Within MS0, MoTiVS6 (#156) (remark: doubtful: it includes the strain energy of another functional's geometry) is found to have a ΔH_f of -0.99 eV/atom. Sn3MgO4 (#107) was studied in SevenNet-0+D3(BJ) (machine-learned potential), where its ΔH_f equals -1.61 eV/atom. Within GGA-PBEsol, PtPdSc2 (#123) is found to have a ΔH_f of -1.07 eV/atom. Na2K2ZnBi2 (R-3m) was studied in GGA-PBEsol, where its ΔH_f equals -0.27 eV/atom.